Computed values

DFT (r2SCAN) predicts that Sn1 Te1 (Pnma) has a width of the photon-energy range with indefinite permittivity of 0.00 eV, a CIELAB chroma C*_ab of 1, a L* of 84, an a* of 0.00, a CIELAB b* of 1 and a solar absorptance of a flat surface of 41 %.
DFT (r2SCAN) predicts that Mg1 Pd2 Y1 (Fm-3m) has an E_form of -0.8 eV per atom.